Computed values

Crystal  Symmetry  Method  Remark  Result
cerium iridium copper silicide (Ce3Ir2Cu2Si4)  Immm, #71  r²SCAN  -  resistivity times mean free path along worst axis 60.7 ×10⁻¹⁶ Ω m²
orthorhombic Re2U  -  r²SCAN  -  states at the Fermi level per eV per atom of its element (U 6d) 0.35; states at the Fermi level per eV per atom of its element (U 5f) 1.94; states at the Fermi level per eV per atom of its element (Re 5d) 0.50
Fr2KDyCl6  Fm-3m  HSE06  4f levels left out  computed least direct gap 6.39 eV; computed band gap with spin-orbit coupling 6.36 eV; computed least direct gap with spin-orbit coupling 6.36 eV
NiSbSe  Pmn21  r²SCAN  -  shear modulus 44.4 GPa; Young's modulus 115 GPa; Poisson ratio 0.29; density 7.34 g/cm³; hydrostatic bulk modulus 91.5 GPa; universal anisotropy index 0.12
rubidium tantalum tungsten oxide (RbTaWO6)  Ima2, #46  r²SCAN shifted to the HSE06 gap  -  onset of direct absorption at 1 per μm 4.98 eV; computed onset above band gap 0.28 eV; onset of direct absorption at 10 per μm 5.09 eV; direct absorption at 589 nm 0.00 per μm; efficiency of an ideal solar cell 0.5 μm thick by direct absorption 0.0 %
intermetallic YPd2Au  P4/mmm, #123  r²SCAN  -  wavelength (dip in reflectance) 520 nm; reflectance (dip in reflectance) 51 %
Ga10O19Si2  Cmc21, #36  r²SCAN shifted to the HSE06 gap  -  onset of direct absorption at 1 per μm 4.68 eV; computed onset above band gap 0.53 eV; onset of direct absorption at 10 per μm 5.94 eV; direct absorption at 589 nm 0.00 per μm; efficiency of an ideal solar cell 0.5 μm thick by direct absorption 0.0 %
platinum telluride (PtTe)  P42/mmc, #131  r²SCAN+rVV10  -  electrons per atom (filled shells, Pt 5d) 9.0; band centre from the Fermi level (filled shells, Pt 5d) -2.75 eV; electrons per atom (filled shells, Te 5s) 1.8; band centre from the Fermi level (filled shells, Te 5s) -12.07 eV; electrons per atom (filled shells, Te 5p) 4.1; band centre from the Fermi level (filled shells, Te 5p) -3.77 eV
intermetallic Mg2Rh3Bi  P-3m1, #164  r²SCAN  -  interband ε2 (0.5 eV) 28; interband ε2 (0.75 eV) 42; interband ε2 (1 eV) 36; interband ε2 (1.25 eV) 24; interband ε2 (1.5 eV) 21; interband ε2 (2 eV) 23
intermetallic LaSc2In2  P4/mbm, #127  r²SCAN  -  states at the Fermi level per eV per atom of its element (La 5d) 0.97; states at the Fermi level per eV per atom of its element (La 4f) 0.13; states at the Fermi level per eV per atom of its element (Sc 3d) 1.08; states at the Fermi level per eV per atom of its element (In 5s) 0.050; states at the Fermi level per eV per atom of its element (In 5p) 0.35
intermetallic MgZr2Au  P4mm, #99  r²SCAN  -  states at the Fermi level 0.40 per eV per atom
actinium gallium silicide (Ac3GaSi3)  Imm2, #44  r²SCAN  -  computed band gap 0.0 eV
potassium radium tantalum sulfide (KRaTaS4)  P21/m, #11  HSE06  -  computed band gap 3.5 eV
lanthanum nickel carbide (La3NiC4)  C2/m, #12  r²SCAN  -  width of hyperbolic range 0.00 eV; mean interband ε2 from 800 to 2500 nm 31
rubidium sodium manganese sulfide (RbNaMnS3)  P-1, #2  r²SCAN+rVV10  -  site moments (Mn) 2.98 μB
manganese rhodium germanide (MnRhGe)  Pnma, #62  r²SCAN  -  nearest neighbours (Rh–Ge) 2.42 Å; nearest neighbours (Mn–Ge) 2.70 Å
Ca4TiSn3Si4O20  P-1  r²SCAN  -  r2SCAN gap without the coupling 3.77 eV
tetrahedral FeLiO2  -  r²SCAN+U  -  net magnetic moment 0.0 μB per atom
intermetallic CuAg2In2  C2/c, #15  r²SCAN  -  resistivity times mean free path along worst axis 20.0 ×10⁻¹⁶ Ω m²
RbCdI3·H2O  Cc, #9  r²SCAN+rVV10  -  nearest neighbours (O–H) 0.97 Å; nearest neighbours (Cd–I) 2.75 Å; nearest neighbours (Rb–O) 2.87 Å
HfGeS4  Cmc21  r²SCAN + spin-orbit coupling  -  valence spin splitting 0.00 meV; conduction spin splitting 2 meV
ilmenite-type TlSbO3  R-3  r²SCAN+rVV10  -  mean Bader charge (Tl) 0.77 e; mean Bader charge (Sb) 3.03 e; mean Bader charge (O) -1.27 e
sodium strontium thorium telluride (Na2SrThTe4)  P2/m, #10  r²SCAN+rVV10 shifted to the HSE06 gap  -  refractive index at 589 nm (at 44° from a) 2.71; refractive index at 589 nm (at 25° from c) 2.91; refractive index at 589 nm (along b) 2.92
CsTi5Se8  C2/m  r²SCAN  -  formation energy -1.4 eV per atom
CuAl(SO4)2Cl·14H2O  P-1, #2  r²SCAN+U+rVV10  -  quadrupole coupling size (Al) 1.61 MHz; highest NQR line (Al) 0.451 MHz; field gradient Vzz (S) -0.50 ×10²¹ V/m²; field gradient's asymmetry (S) 0.97; quadrupole coupling size (S) 0.835 MHz; highest NQR line (S) 0.479 MHz
silver copper iron fluoride (AgCuFeF6)  C2/c, #15  r²SCAN+U  -  field gradient Vzz (Fe) 2.18 ×10²¹ V/m²; field gradient's asymmetry (Fe) 0.78
rubidium vanadium sulfide (Rb2VS3)  C2/m, #12  HSE06  -  computed band gap 2.0 eV
barium copper indium phosphide (BaCuInP2)  C2/m, #12  r²SCAN  -  electron mass (along b) 0.19 m_e; electron mass (at 12° from the normal to the bc plane) 0.32 m_e; electron mass (at 12° from c) 0.73 m_e
Ta2RuRh  C2/m  r²SCAN  -  absorption of a small sphere in water (400 to 700 nm) 9.7 μm²/μm³; absorption of a small sphere in water (700 to 1350 nm) 3.9 μm²/μm³
Sr2Ca3Ge4  P21/c  r²SCAN  -  magnetisation 0.024 T; spin polarisation at Fermi level -32 %
Ba2Bi2O2Se3  C2/m, #12  r²SCAN+rVV10 shifted to the HSE06 gap  -  refractive index at long wavelengths 2.91; electronic permittivity 8.44; refractive index at 589 nm 3.48; birefringence at long wavelengths 0.864; birefringence at 589 nm 1.492; onset of direct absorption at 1 per μm 2.00 eV
rubidium niobium vanadium oxide (RbNbV2O8)  Pnma, #62  r²SCAN shifted to the HSE06 gap  -  refractive index at 589 nm (along a) 2.12; refractive index at 589 nm (along b) 2.11; refractive index at 589 nm (along c) 2.13